Simulation summary

Formula & Space group & System & Functional & Remark & Result \\
\hline
AlN & - & lithium–zinc complex (Li_Al–Zn_Al), defect charge -1, total spin 1, approximate point group Cs & PBEsol on HSE06 geometries & - & combined contribution of all aluminum atoms to the net spin magnetisation 0.04 electrons; combined contribution of all lithium atoms to the net spin magnetisation 0.06 electrons; combined contribution of all nitrogen atoms to the net spin magnetisation 1.86 electrons; combined contribution of all zinc atoms to the net spin magnetisation 0.04 electrons \\
α-Al2O3 & R-3c & calcium–silicon complex (Ca_Al–Si_Al), defect charge -1, electron spin 1/2, point symmetry ~C1 & r2SCAN on HSE06 geometries & this charge is never the stable one & combined contribution of all aluminum atoms to the net spin magnetisation 0.04 electrons; combined contribution of all calcium atoms to the net spin magnetisation 0.00 electrons; combined contribution of all oxygen atoms to the net spin magnetisation 0.44 electrons; combined contribution of all silicon atoms to the net spin magnetisation 0.52 electrons \\